According to LDA, KLiF2 (P4/mmm) (remark: doubtful: the cell and its end members may not have kept one structure) has a ΔE_mix vs. Fm3̄m LiF and Fm3̄m KF of 303.0 meV/atom.